First-principles data

ωB97X-D3(BJ) gives gaseous [(AlH3)2]⁻ (doublet, rearranged, anion of: aluminium trihydride dimer) an Al–Al distance of 3.085 Å and a shortest Al–H distance of 1.608 Å. ωB97X-D3(BJ) gives gaseous [(Al(NMe2)3)2]⁺ (doublet, rearranged, cation of: tris(dimethylamido)aluminium dimer) an Al–Al distance of 2.746 Å and a shortest Al–N distance of 1.775 Å. ωB97X-D3(BJ) predicts that gaseous [(AlI3)2]⁻ (doublet, rearranged, anion of: aluminium triiodide dimer) has an Al–Al distance of 2.717 Å and a shortest Al–I distance of 2.484 Å.